At the SevenNet-0 (machine-learned potential) level, SnSiC2 (P-4m2) (cell parameters taken from TiSiC2) shows a lowest ω_opt(Γ) (< 0 if imaginary) of 240.4 cm⁻¹.
According to DFT-PBE, RuSi2 (Fm-3m) (on the lattice of NiSi2) has a mean distance to the closest neighbouring atom of 2.357 Å and an average Ru-site bond length (8 nearest neighbors) of 2.357 Å.
At the PBE0@PBE level, MgSnO3 (Pm-3m) shows a calculated lowest direct band-gap energy E_dir of 4.135 eV.
According to r2SCAN+rVV10, CdH2O2 (P-3m1) (+4.5% [11-20] uniaxial strain, lateral dimensions fixed) has a mean distance to the closest neighbouring atom of 1.238 Å, a shortest O nearest-neighbour distance of 0.970 Å and a maximum first-shell bond length around oxygen of 0.970 Å.
According to AM05, tin ditelluride (Fd-3m) (+1.5% isotropic strain within the (001) plane) has a N(E) within ~0.4 eV of EF of 0.623 states/eV per atom.
According to MACE-MPA-0 (machine-learned potential), MgMn6Sn6 (P6/mmm) (-0.5% isotropic strain within the (0001) plane) has a volume of 18.1 Å³ per atom.
At the DFT (LDA) level, TiCu (P-6m2) shows a total density of states (TDOS) at EF of 1.107 states/eV per atom and an average Fermi velocity of 2.912 10⁵ m/s.
According to DFT-PBE, SnHfO3 (I4/m) (remark: doubtful: it includes the strain energy of another functional's geometry) has a formation energy from the elements of -2.47 eV/atom.